Computed values

With r2SCAN, we obtain for heavily doped InP (F-43m) with 3.12% substitution of In by Ti ([Ti] = 6.1×10²⁰ cm⁻³) (neutral dopants repeated periodically, r2SCAN-rVV10 lattice constants of the undoped host, site symmetry -42m, SOC neglected) (remark: not checked against measurements; another form is close in energy, and other methods may prefer it) a computed mean energy of the majority-spin Ti d level in the gap (above the valence band edge) of 0.77 eV, a computed bottom of the majority-spin Ti d level in the gap (above the valence band edge) of 0.74 eV, a computed top of the majority-spin Ti d level in the gap (above the valence band edge) of 0.83 eV, a filling of the majority-spin Ti d level in the gap of 100 % and a share on Ti of the majority-spin Ti d level in the gap of 77 %.